Simulation summary

Q: What does r²SCAN give for monoclinic U₂PtSi₂ (uranium platinum silicide) (space group C2/m)?
A: The volume per atom is 19.0 Å^3/atom.

Task: estimate the r2SCAN+rVV10 result for C13H16O3 (space group P21).
Answer: average Bader volume per C atom 8.0 Å3, average Bader volume per H atom 6.6 Å3 and average Bader volume per O atom 18.0 Å3